an In vacancy with added 2 H near the interface of amorphous Al2O3 on bixbyite In2O3(001), 3.7 Å into the bixbyite In2O3 from interface 1
functional: HISS
remark: one site in one model; a metastable level in HSE06; the same calculation in HSE06 missed its lab check
+2/+1 ionization level above the VBM of bixbyite In2O3: 1.71 eV
+1/0 ionization level above the VBM of bixbyite In2O3: 1.11 eV